crystal	space group	functional	largest magnetic moment from the spin density integrated over an atomic sphere [Bohr magnetons]
Ni3Ti2Mg	P4/mmm, #123	r2SCAN	0.52
Ag3BaF6	Cmmm, #65	r2SCAN	0.46
CuNi2FeN	P4/mmm, #123	r2SCAN	2.50
Co4AgGa5	P4/mmm	r2SCAN	0.85